Simulation summary

[GGA-PBEsol] Ti4SnSb (space group P-6m2): theoretical band-gap energy = 0.00 eV
[HSE] Ca3MgGe6 (space group Pm): theoretical band-gap energy = 0.00 eV
[vdW-DF-cx] SrGaTaO5 (space group C2/c): theoretical band-gap energy = 3.41 eV
[DFT-LDA] HgB2GeO6 (space group R-3): theoretical band-gap energy = 2.21 eV